Simulation summary

## o'-P$_{2}$O$_{5}$
r²SCAN+rVV10 results
formation enthalpy: -2.2 eV atom⁻¹
experiment: P4O10 (phase not stated): formation enthalpy = -2984 kJ/mol (298 K)

## SrS$_{3}$ in Aea2
r²SCAN results
formation enthalpy: -1.2 eV atom⁻¹

## ZrTi$_{2}$N$_{4}$ in Cmcm
r²SCAN results
volumetric mass density: 5.56 g/cc
decomposition energy ΔE$_{d}$ (compound minus competing phases): 12 meV per atom
cohesive energy per atom: 6.61 eV atom⁻¹
DOS at the Fermi level: 0.06 per eV per atom

## Ni$_{2}$SiO$_{4}$ spinel
r²SCAN+U+rVV10 results
total magnetic moment per atom: 0.0 Bohr magnetons per atom

## Mn$_{4}$Co$_{5}$Ga in C2/m
r²SCAN results
total magnetic moment per atom: 1.6 Bohr magnetons per atom

## PbZr$_{2}$TiO$_{8}$ in P2
r²SCAN results
volumetric mass density: 6.43 g/cc
decomposition energy ΔE$_{d}$ (compound minus competing phases): 44 meV per atom
cohesive energy per atom: 6.37 eV atom⁻¹

## KAg$_{2}$Te$_{2}$ in P2$_{1}$/m
r²SCAN+rVV10 results
average volume per atom: 28 A^3/atom

## Rb$_{2}$SrNb$_{2}$O$_{7}$ in Fmm2
r²SCAN results
self-trapped hole (STH) binding energy: 0.69 eV
self-trapped hole level depth: 1.87 eV
depth of the self-trapped hole level on O: 1.87 eV

## WPt$_{8}$ in I4/mmm
RPBE results
DFT (RPBE) adsorption energy for H*: -0.38 eV

## Zn$_{4}$Sn$_{3}$MoP$_{16}$O$_{48}$ in P1
r²SCAN results
average volume per atom: 14 A^3/atom

## (10-1)-oriented Pd$_{5}$Se$_{4}$ surface in P2$_{1}$/c
r²SCAN+rVV10 results
work function φ: 5.3 eV

## FeCu$_{3}$Al$_{6}$ in P3m1
r²SCAN results
average volume per atom: 14 A^3/atom

## murdochite-type Ni$_{6}$MnO$_{8}$ in Fm-3m
GGA-PBEsol results
remark: the magnetic order is undecided
total magnetic moment per atom: 0.2 Bohr magnetons per atom

## V$_{2}$O$_{3}$(OH)$_{2}$ in C2/m
r²SCAN+U+rVV10 results
bulk modulus K: 87 GPa

## Ca3HgN in Pm-3m
r²SCAN results
volumetric mass density: 4.79 g/cc
decomposition energy ΔE$_{d}$ (compound minus competing phases): -15 meV per atom
cohesive energy per atom: 3.09 eV atom⁻¹

## LaB2O4Cl in P-1
HSE results
computed E$_{g}$^dir: 6.66 eV

## SrCaSn in Pnma
DD-RSH-CAM with spin-orbit coupling results
computed E$_{g}$: 0.6 eV

## I$_{3}$Br in P-1
r²SCAN+rVV10 results
shear modulus G: 5 GPa
modulus of elasticity: 12 GPa

## CsAlSiO$_{4}$ in Pnma
HSE results
computed E$_{g}$: 6.3 eV

## (010)-oriented SrLaNiRuO$_{6}$ surface in Cm
r²SCAN results
surface energy per unit area: 1.4 J/m2

## Li$_{2}$CaGd$_{3}$Ru$_{2}$O$_{12}$ in P1
r²SCAN results
bulk modulus K: 125 GPa

## Zn$_{3}$In$_{2}$F$_{8}$ in C2/m
r²SCAN+rVV10 results
bulk modulus K: 23 GPa

## 4H-SiC
r²SCAN+rVV10 results
shear modulus G: 202 GPa
modulus of elasticity: 469 GPa
experiment: Young's modulus = 480 GPa (4H, single crystal, 298 K, p-type layer, doubly-clamped beams, resonant beam frequency); SiC (phase not stated): shear modulus = 192 GPa (ceramic, armour-grade tile, density 3.154 g/cm3, ultrasonic)

## Ta$_{2}$CN in P4/mmm
r²SCAN results
bulk modulus K: 347 GPa